First-principles data

BaRh2O4 [C2/m, monoclinic], no spin; r2SCAN; E_form -1.5 eV atom⁻¹
stannite Ag2CdGeSe4; r²SCAN+rVV10; cell volume per atom 26 A^3/atom
LiPF6 [P312]; r2SCAN; crystal density 3.08 g/cm^3; energy relative to competing phases 18 meV atom⁻¹; cohesive energy 4.22 eV atom⁻¹; vs expt.: LiPF6 (R-3): density = 2.84 g/cm³
Nb4Te4I3Cl9 [P1, triclinic]; r²SCAN+D4; total magnetic moment per atom 0.0 Bohr magnetons per atom
TiOsB2 [Pnma, orthorhombic]; the learned potential PET-MAD, at its own relaxed structure and not DFT's; MLIP-relaxed volume 10.54 A^3/atom; MLFF-predicted E_form after MLFF relaxation -0.654 eV atom⁻¹; formation energy with respect to competing phases, with relaxations and energies from the same ML interatomic potential 184 meV atom⁻¹
PbZnOF2 [Cmcm, orthorhombic]; r²SCAN+rVV10; E_form -2.1 eV atom⁻¹
KNaCdTe2 [Cccm, orthorhombic]; r2SCAN; cell volume per atom 35 A^3/atom
K3Ag3F13 [P1]; r²SCAN+rVV10 (remark: the magnetic order is undecided); maximum local magnetic moment 0.40 Bohr magnetons; saturation magnetization 0.04 T; energy by which FM order is favored over the best competing order 0.0 meV per magnetic atom
LiCdBr3 [P3m1, trigonal]; r²SCAN+D4; crystal density 4.25 g/cm^3; energy relative to competing phases 44 meV atom⁻¹
NbFeSb [F-43m]; r2SCAN; cell volume per atom 17 A^3/atom
CuTeSeCl [P21/c]; HSE06; computed minimum direct energy gap 1.46 eV
LiCuO2 [C2/m, monoclinic]; PBEsol; total magnetic moment per atom 0.0 Bohr magnetons per atom
Ag2RuNbO6 [C2, monoclinic]; HSE06; computed minimum direct energy gap 2.24 eV; crystal density 6.11 g/cm^3
As3S6Br [P1, triclinic]; r²SCAN+D4; E_form -0.1 eV atom⁻¹
Al(SeO3)Cl·6H2O [R3, rhombohedral]; r²SCAN+rVV10; total magnetic moment per atom 0.0 Bohr magnetons per atom
Rb5IO6 [Cm, monoclinic]; r2SCAN; cell volume per atom 20 A^3/atom